Compound  System  Theory  Remark  (-3/-4) charge transition level above the VBM of 4H-SiC [eV]
extra carbon atom in an interstitial position near the SiO$_{2}$/SiC(1-100) boundary (4H polytype)  0.9 Å into the 4H-SiC from interface 1, bonded to 3 C at charge +2, bonded to 3 C + 1 Si at charge -4  r²SCAN  one site in one model; one charge is only metastable; includes a wider rearrangement of the stack; the defect moves or rebonds away from this site; not converged with the cell's size; an unsure charge correction; the same calculation in HSE06 missed its lab check  2.78